Calculated properties

| crystal | space group | functional | result |
|---|---|---|---|
| InGe6Te8 | R-3 | r2SCAN+rVV10 | states at the Fermi level 0.50 per eV per atom |
| orthorhombic CaZnSi2 | #63 | r2SCAN meta-GGA | unscreened plasma energy of free electrons 4.71 eV; least unscreened plasma energy over polarisations 1.90 eV; lowest plasmon 14.54 eV; sunlight absorbed by an opaque piece 42 %; daylight through a 10 nm film 28 %; width of hyperbolic range 0.64 eV |
| EuSi(PO4)2 | C2/m | HSE06 hybrid DFT | calculated band gap 3.8 eV |
| rhombohedral Ru3Se8 | #148 | r2SCAN meta-GGA | nearest neighbours (Se–Se) 2.40 Å; nearest neighbours (Ru–Se) 2.46 Å |